formula; case; theory; remark; transition level below conduction band (0/-2) [eV]; transition level above valence band (0/-2) [eV]
interstitial O in amorphous InGaZnO4 (cooled at 3 K/ps); at a site where it rests at charge 0 as a peroxide ion, with O bonded to Ga at 2.04 Å, Zn at 2.13 Å, In at 2.27 Å, and O bonded to In at 2.16 Å, In at 2.20 Å; DD-PBE0; "a learned potential made the glass; not checked against measurements, and a related check on crystals missed; one site in one model; includes a lasting rearrangement of the glass"; 1.14; 2.28